DFT results

reaction Rh(MeCp)(chd)* → Rh(chd)* + (MeCp)* on Rh(211) precovered with 7.9 NH per nm², 1.78 nm² cell, chd: 1,3-cyclohexadiene by RPBE//rev-vdW-DF2 (remark: getting through the layer probably has a higher barrier; the reactant is unbound in this method, so this means little) → activation barrier from the adsorbed reactant 2.24 eV
Mo(110), with half a layer of O in threefold hollows (2×1), one impact of a neutral 50 eV Ar atom, incident at 30° from the normal, on a line that passes 0.18 Å from Mo at the top and 1.82 Å from O 1.1 Å above the top, slab at 0 K, depths below the host's highest atom, negative above it by r2SCAN molecular dynamics (remark: one trajectory, not a mean) → distance from the projectile to its nearest atom (at 24.7 fs) 1.36 Å, distance from the projectile to its nearest atom (at 35.4 fs) 2.26 Å, distance from the projectile to its nearest atom (at 45.3 fs) 2.84 Å, distance from the projectile to its nearest atom (at 54 fs) 3.26 Å, distance from the projectile to its nearest atom (at 62.6 fs) 3.68 Å, distance from the projectile to its nearest atom (at 71.2 fs) 3.95 Å
a-In-Zn-O (cation ratio In:Zn = 1:5), O atom (bonded to 2 In and 2 Zn; 3.70 Å from the defect) at an O vacancy (charge +2; the missing O was bonded to 4 Zn; nearest metals Zn at 1.9 Å, Zn at 1.9 Å, Zn at 2.1 Å, Zn at 2.3 Å and Zn at 3.4 Å) by HSE06 on r2SCAN geometries (remark: such values missed their lab check; a learned potential made the glass; includes a lasting rearrangement of the glass) → quadrupole coupling C_Q of ¹⁷O -2.51 MHz
V_Ga near the interface of HfO$_{2}$ with the (0001) face of GaN, 6.1 Å deep in GaN from interface 1, the Ga-polar (0001) face of GaN in contact with HfO$_{2}$, 4-fold N coordinated by TASK (remark: one site in one model; the defect moves or rebonds away from this site; the same calculation in HSE06 missed its lab check) → effective correlation energy U (charge +3) 0.87 eV
monoclinic HfO2 (space group P21/c), Mo on Hf's site by HSE → distance from the Mo atom to its nearest neighbour, O (charge -4) 2.09 Å, displacement of the Mo atom from the lattice site (charge -4) 0.63 Å
In$_{2}$O$_{3}$ in the Ia-3 structure with 3.12% substitution of In by Re (9.5×10²⁰ cm⁻³), uncharged dopants in a regular array, each next to 6 oxygen atoms, r2SCAN lattice as before doping, point symmetry -3 at the dopant, SOC ignored by LAK on r2SCAN geometries (remark: not checked against measurements) → shift of the valence band edge on doping (aligned at the host's cores) -0.049 eV, spectral weight kept by the valence band edge 87 %, share of the valence band edge on Re 0.2 %, spin splitting of the valence band edge (minority minus majority) 0.017 eV, shift of the conduction band edge on doping (aligned at the host's cores) 0.031 eV, spectral weight kept by the conduction band edge 97 %
ZrAl3 (space group I4/mmm), (100) surface, D023 structure, 16.0 Å slab, relaxed in the 1×1 cell, cut between atomic planes 2.00 Å apart, with Zr and Al outermost on both sides, for the Zr atom 0.13 Å below the outermost atom by r²SCAN → outward displacement from the bulk site 0.02 Å, lateral displacement from the bulk site 0.09 Å, Bader charge 0.92 e, shortest Zr-Al distance 2.809 Å
β-Si3N4(0001) with 6.0 NH2 and 6.0 NH per nm², reaction N-H* + Sb(NMe2)3 → N-Sb(NMe2)2* + HNMe2 (first ligand exchange), 1.50 nm² cell by ωB97M-V//r2SCAN+rVV10 (remark: r2SCAN+rVV10 missed its lab check on barriers) → activation barrier (from the adsorbed state) 1.07 eV, transition-state energy (relative to the separated reactants) 0.33 eV, reverse barrier (from the adsorbed products) 0.45 eV
water molecule added to amorphous gallium–zinc oxide (Ga:Zn = 1:2), either intact or as two hydroxyl groups, averaged over void-adjacent sites, E$_{F}$ at the CBM, relative to H₂O(g) by HSE06 (relaxed in HSE06) (remark: a learned potential made the glass; not checked against measurements, and a related check on crystals missed; without dispersion) → formation energy (charge 0, as two hydroxyls) -1.12 eV, formation energy (charge 0, as a whole molecule) -0.69 eV
amorphous Si$_{2}$N$_{2}$O surface bearing 1.7 NH$_{2}$, 3.4 OH and 3.4 NH nm⁻², F atom (bonded to W; one of 6 alike) of intact adsorbed WF6, 0.85 nm⁻² coverage by r2SCAN on r2SCAN+rVV10 geometries (remark: one small patch, and a learned potential made the glass; the surface is metastable, as it has a lower form; a bond of the surface opens; less sure, as electrons probably drifted into a level that the hole pulls down) → Bader charge of F (with the core hole, counting its charge) 0.05 e, adsorbate's gain of Bader electrons with the core hole (which overstates the charge transfer) 0.23
alpha-beryllium oxide, diffusion of interstitial Cu, path: the lowest for long-range travel within one plane, charge 0 by GGA-PBEsol (remark: a rival form or path lies close; the supercell may bias an open shell's anisotropy; not checked against measurements) → lowest principal value of the saddle's elastic dipole less the ground state's orientation average (positive if it expands the crystal) -0.6 eV, middle principal value of the saddle's elastic dipole less the ground state's orientation average (positive if it expands the crystal) -0.2 eV, highest principal value of the saddle's elastic dipole less the ground state's orientation average (positive if it expands the crystal) 5.9 eV
gaseous Ru(N(CH3)2)F4 by PW6B95-D3(BJ)//ωB97X-D3(BJ) → energy of the quartet relative to the doublet 18.1 kJ/mol
third transition state (TS3) in the mechanism by which HF breaks the Si–O bond of Si(OH)$_{2}$F-OSiH$_{3}$ (a cluster representing SiO$_{2}$) in water, 6 further explicit waters, etchant at 1 mol/L, associative path; at this point: Si-O breaks by B3LYP-D4/C-PCM → Si-O distance (bond to the leaving group) 2.207 Å, magnitude of the imaginary frequency 147 cm-1
wurtzite ZnO, clean (10-10) surface, ordered monolayer of the carboxylic acid C3H6O2 (R-COOH → RCOO* + H*, R = ethyl, H* on a surface anion) by rev-vdW-DF2 (remark: this kind of calculation missed its lab check) → packing density with the lowest energy per molecule (out of 2.98, 3.98 and 4.47) 2.98 molecules/nm²
single C atom on a freestanding 1H-WSe$_{2}$ monolayer with one Se vacancy in the top surface by rev-vdW-DF2 on r2SCAN+rVV10 geometries (remark: barely checked against measurements) → binding energy (at its deepest site, against the free atom, positive if bound) 7.60 eV
C-type yttrium oxide, Ge-H pair (Ge$_{\mathrm{Y}}$–H$_{\mathrm{i}}$), energetically preferred configuration in each charge state by HSE (remark: not checked against measurements) → lowest principal value of the elastic dipole (positive if it expands the crystal) (charge +2, Fermi level at the valence band top) -8.2 eV, middle principal value of the elastic dipole (positive if it expands the crystal) (charge +2, Fermi level at the valence band top) -6.8 eV, highest principal value of the elastic dipole (positive if it expands the crystal) (charge +2, Fermi level at the valence band top) -2.9 eV